First-principles data

Calculations on C15H5BBr2Cl4F2N2O [P-1] with r2SCAN+rVV10 yield a nearest neighbours (C–Br) of 1.85 Å.